Q: What does r²SCAN+rVV10 give for MoCl5 on the bare platinum (111) surface (coverage 0.94 per nm², intact)?
A: The shortest Mo(adsorbate)-Pt(surface) bond length is 2.50 Å, the shortest Cl(adsorbate)-Pt(surface) bond length is 2.38 Å and the largest Mo-Cl bond length change, adsorbed minus free molecule is 0.313 Å.